Calculated properties

- amorphous SiO<sub>2</sub> with 4.1×10¹⁴ F atoms/cm², ligand transfer F* + BBr3 → Br* + BFBr2, which hands Br to a top Si atom (originally bonded to 3 O and 1 F), simulation cell with a 1.45 nm² cross-section parallel to the surface: ωB97M-V//r²SCAN+rVV10 with a CCSD(T) cluster correction (remark: r2SCAN+rVV10 missed its lab check on barriers; one patch of a glass that a learned potential made; the surface is metastable, as it has a lower form) barrier height measured from the adsorbed state 1.76 eV, E<sub>TS</sub> − E<sub>separated</sub> reactants 1.22 eV, energy barrier of the back reaction from the adsorbed products 1.61 eV, E<sub>a</sub>,overall (largest rise from any state to a later one, incl. desorption) 1.76 eV
- Si(100)-(2×1) surface with every surface dimer terminated by one Br per atom, etch step (*Si)2(*SiBr)SiBr + H(g) → (*Si)(*SiBr)SiHBr + *Si• (H• breaking the Si-Si back bond), simulation cell with a 1.18 nm² cross-section parallel to the surface: r²SCAN+rVV10 (remark: this method missed its lab check on barriers; semilocal DFT tends to lower or remove radicals' barriers; the saddle may be that of another motion) barrier height measured from the adsorbed state 0.03 eV, E<sub>TS</sub> − E<sub>separated</sub> reactants -0.06 eV, reverse barrier 0.73 eV, effective activation energy E<sub>a</sub>,eff (largest uphill climb from any state to a later one) 0.03 eV
- Ge(100)-(2×1), with one SH and one H on each dimer, and every SH on the same side of the row, reaction S-H* + WF6 → S-WF5* + HF (first ligand exchange), 1.28 nm² cell: r²SCAN+rVV10 (remark: this method missed its lab check on barriers) ΔE‡ (from the adsorbed state) 0.90 eV, E<sub>TS</sub> − E(separated reactants) 0.55 eV, reverse barrier height with respect to the products in their adsorbed state 0.49 eV, E<sub>a</sub>,overall incl. desorption (largest energy increase from any state to a later one) 0.90 eV